Simulation summary

Crystal  Space group  Case  Method  Remark  Result
Hg2 Mg1 Se4 Zn1  I4̄  -  HSE06  -  calculated band gap 1.3 eV
Al10 Cu2 Mo3 W1  Cmmm  neutral copper-on-molybdenum antisite defect (next to 12 Al), 32-atom supercell  r²SCAN  -  mean outward shift of the defect site's first shell of neighbours -0.001 Å; largest shift of a host atom 0.059 Å
MnFePtNi3  P4mm  (110) surface, 5.6 Å film  HSEsol  -  density of states within about 0.2 eV of the Fermi level 0.285 states/eV per atom; spin polarisation near the Fermi level -31.99 %; largest spin moment on one atom 4.229 μB
Al1 Rb6 Sb3  P2₁/m  neutral missing antimony atom (8-fold site), 40-atom supercell  DD-r2SCANH  -  calculated gap between filled and empty levels 0.875 eV; net spin moment of the cell 1 μB; largest spin moment on one atom 0.099 μB
Al1 Cu1 Pt1  F4̄3m  -  EAM (force field)  without LO-TO splitting  top optical phonon 262 cm⁻¹
TaPt3Se8  P-3m1  neutral Se vacancy (site 4 of 4), 36-atom cell, from the pure elements  r2SCAN+D3(BJ)  -  defect formation energy 1.9 eV
Au2Sn  I4/mmm  (101) surface, 13.6 Å film  HSE06  -  work function 4.4 eV
InAu2Sb  Pmmn  (100) surface, 6.6 Å film  LDA  -  work function 4.7 eV
Se1 V2  P4/nmm  tellurium incorporated on the selenium sublattice, 1 out of 8  TM  doubtful: it includes the strain energy of another functional's geometry  substitution energy 0.9 eV
Ce1 H2 O6 P2  P3̄m1  nanosheet, 1 monolayer  r2SCAN+D4  -  electron affinity 5.3 eV
Se1 Te3 Zr2  Pm  -  optB88-vdW  -  density of states within about 0.4 eV of the Fermi level 0.273 states/eV per atom
Ga3 In1 Se4  P2/m  -  PET-MAD-S 1.6+D3(BJ) (machine-learned potential)  -  volume 26 Å³ per atom
Cl3 Pu1  P6₃/m  (0001) surface plane, d_slab = 8.3 Å  PBEsol+U+SOC  -  electron affinity 3.8 eV
Sb2 Sr1  P2₁/m  (010) surface plane, d_slab = 6.5 Å  HSE06  -  work function 3.4 eV
Ge6 Mn6 Sc1  P6/mmm  antimony incorporated on the germanium sublattice (site 3 of 3), 1 out of 18  HSE03  doubtful: the cells may be in different spin or electronic states, so their differences needn't come from the stated change  density of states within about 0.4 eV of the Fermi level 0.451 states/eV per atom; spin polarisation near the Fermi level -34.04 %; net spin moment of the cell 53.71 μB; largest spin moment on one atom 3.523 μB
Ba2 Si1  Pnma  (001) surface plane, d_slab = 19.9 Å  vdW-DF3-opt1  -  surface energy 0.5 J/m²
TiTaAl4  Cmcm  Sc substituting for Ti, 1 in 6  HSE06  -  density of states within about 0.4 eV of the Fermi level 0.311 states/eV per atom
Cr2 Fe1 S4  C2/m  (001) surface plane, d_slab = 15.3 Å  r²SCAN  -  net moment 1.0 μB per atom
LiScSi₂O₆ pyroxene  C2/c  (001) surface plane, d_slab = 5.0 Å  MS-PBEl  doubtful: it includes the strain energy of another functional's geometry  surface energy 1.3 J/m²
H6 Hf1 K2  P6̄2m  -  PBEsol  -  hole mass (harmonic mean over directions) 2.520 m_e; shear modulus (Hill average) 25.08 GPa; Young's modulus (Hill average) 62.20 GPa; elastic constant C11 70.54 GPa; elastic constant C12 24.20 GPa; elastic constant C13 12.76 GPa
Mg4In4Ga  Cm  -  MACE-MPA-0 (machine-learned potential)  -  bulk modulus 39 GPa
As1 Ga2 P1  -  thin (0001)-oriented layer, ~13 Å thick, outermost Ga replaced by In  PBEsol  -  work function 4.6 eV
Hf1 Mo1 Si6 Ti1  P2  silver incorporated on the titanium sublattice, 1 out of 4  HSE06  -  substitution energy 4.2 eV
CaPdBN  P4/nmm  (100) surface, 13.1 Å film  PBEsol  doubtful  work function 3.4 eV
In2 S1 Se2  C2/m  nanosheet, 1 monolayer  LDA  -  electron affinity 4.8 eV
Cu2 Mg1 S1 Te3 Ti1  Cm  -  r²SCAN  -  volume 26 Å³ per atom
O8 Sn3 Sr2  C2/m  -  rigid-ion Morse (force field)  -  volume 15 Å³ per atom
Cs2MoO2S2  C2/c  (001) surface, 13.1 Å film  r²SCAN  -  surface energy 0.1 J/m²
Co4 Mg6 Sc1 Y3  Cm  -  HSE06  -  volume 21 Å³ per atom
Fe2 Mn5 Ni3  P4/mmm  -  HSE06  doubtful: the run may have ended in a false, metastable or unconverged electronic or spin state  net moment 2.1 μB per atom
O4 Sb1 Sc1  P2₁/c  (001) surface plane, d_slab = 5.3 Å  r2SCAN+D3(BJ)  -  calculated band gap 2.8 eV
Sc4AgZn2Al  R-3m  neutral Zn vacancy, 32-atom cell  optB88-vdW  -  density of states within about 0.4 eV of the Fermi level 0.910 states/eV per atom